Computed values

- V2BaO6 (C222), (001) slab: the study of adsorption in HSE06+D4 (starting from r2SCAN's structures) HSE06-D4 adsorption energy of OH 2.15 eV
- FeLaSrO4 (P4/nmm), (001) slab: the study of adsorption in HSE06+D4 (starting from r2SCAN's structures) HSE06-D4 adsorption energy of OH 1.39 eV
- Rh2O3(II)-type In2O3, (100) slab: the study of adsorption in HSE06+D4 (starting from r2SCAN's structures) HSE06-D4 adsorption energy of OH 1.655 eV
- BaGe2O5 (Cmce), (001) slab: the study of adsorption in HSE06+D4 (starting from r2SCAN's structures) HSE06-D4 adsorption energy of OH 2.69 eV
- VY3O6 (Cmc2_1), (110) slab, slab: large: the study of adsorption in HSE06+D4 (starting from r2SCAN's structures) HSE06-D4 adsorption energy of OH -1.92 eV
- TiS (P-6m2), (10-11) slab: the study of adsorption in HSE06+D4 (starting from r2SCAN's structures) HSE06-D4 adsorption energy of OH -2.75 eV, energy of adsorption of chlorine from D4-corrected HSE06 -3.21 eV, E_ads(Cl) − E_ads(OH) (HSE06+D4) -0.46 eV
- V2Ti (I4/mmm), (001) slab: the study of adsorption in HSE06+D4 (starting from r2SCAN's structures) HSE06-D4 adsorption energy of OH -1.93 eV
- NiVO4 (C2/m), (001) surface: the study of adsorption in HSE06+D4 (starting from r2SCAN's structures) HSE06-D4 adsorption energy of OH 2.387 eV
- orthorhombic TaLaO4, (010) slab: the study of adsorption in HSE06+D4 (starting from r2SCAN's structures) HSE06-D4 adsorption energy of OH 2.19 eV
- V2HfO6 (C2/m), (001) slab: the study of adsorption in HSE06+D4 (starting from r2SCAN's structures) HSE06-D4 adsorption energy of OH 0.00 eV
- BaNb2O6 (Pbam), (010) surface: the study of adsorption in HSE06+D4 (starting from r2SCAN's structures) HSE06-D4 adsorption energy of OH 2.096 eV
- rutile TiO2, (100) slab, slab: large: the study of adsorption in HSE06+D4 (starting from r2SCAN's structures) HSE06-D4 adsorption energy of OH 2.054 eV